Simulation summary

formula, space group, case, functional, remark, result
trigonal Cu2TeSe6, P-31m, -, TM, doubtful, density of states N(E) averaged over approximately EF ± 0.2 eV 0.585 states/eV per atom
tetragonal Fe5CoSi2, P-4m2, -, r2SCAN, -, density of states N(E) averaged over approximately EF ± 0.2 eV 0.575 states/eV per atom; electron spin polarization in an energy window around EF -27.94 %; max. atomic spin moment ms 2.693 μ_B
tetragonal CoGaAl, P4_2/mmc, -, TM, -, density of states N(E) averaged over approximately EF ± 0.2 eV 0.503 states/eV per atom
rhombohedral InB4P4Sb, R3m, -, LAK, -, density of states N(E) averaged over approximately EF ± 0.2 eV 0.146 states/eV per atom
tetragonal Ag2HgSbTe4, I-42m, -, r2SCAN, -, density of states N(E) averaged over approximately EF ± 0.2 eV 0.423 states/eV per atom
tetragonal IrPd2, I4/mmm, at p = 8 GPa, vdW-DF, -, density of states N(E) averaged over approximately EF ± 0.2 eV 1.726 states/eV per atom; average Fermi velocity 3.281 10⁵ m/s
tetragonal Y2TiIrSi2, P-4m2, -, HSE06, -, density of states N(E) averaged over approximately EF ± 0.2 eV 0.258 states/eV per atom; electron spin polarization in an energy window around EF 54.99 %; max. atomic spin moment ms 0.442 μ_B
tetragonal SrLaRu2Ge2, P4mm, -, AM05+SOC, -, density of states N(E) averaged over approximately EF ± 0.2 eV 0.765 states/eV per atom